Calculated properties

With DFT (PBEsol), we obtain for Ca2AuAs [No. 160] a formation energy of -0.82 eV/atom.

With SG4, we obtain for ZrCu4ZnAl2 [No. 123] a formation energy of -0.23 eV/atom.